According to r²SCAN, Si-site Pt impurity at the 30-degree Shockley partial dislocation in cubic Si (Fd-3m) (Burgers vector 1/6⟨112⟩, line along ⟨110⟩, glide plane (111), core structure: glide set, with its core atoms paired along the line, one defect per 15.4 Å of line) (remark: this method missed its lab check) has a binding energy to the dislocation (positive if they attract, Fermi level 0.14 eV above the valence band) of 0.95 eV and a binding energy to the dislocation (positive if they attract, Fermi level 0.73 eV above the valence band) of 1.22 eV.
At the r²SCAN level, P substituting for Si at an undissociated screw dislocation in cubic SiC (F-43m) (Burgers vector 1/2⟨110⟩, line along ⟨110⟩, core structure: glide set, reconstructed with a double period, one defect per 12.3 Å of line) (remark: this method missed its lab check in Si) shows a binding energy to the dislocation (positive if they attract, Fermi level 0.28 eV above the valence band) of 0.54 eV and a binding energy to the dislocation (positive if they attract, Fermi level 1.72 eV above the valence band) of 0.54 eV.